Ga3InAg2 (R-3m, no. 166) by r²SCAN => electrons per atom (filled shells, Ga 4s) 1.3, band centre from the Fermi level (filled shells, Ga 4s) -5.60 eV, electrons per atom (filled shells, Ga 4p) 2.0, band centre from the Fermi level (filled shells, Ga 4p) -4.09 eV
IrCrPdO6 (P-31c, no. 163) by r²SCAN => electrons per atom (filled shells, O 2p) 4.8, band centre from the Fermi level (filled shells, O 2p) -4.54 eV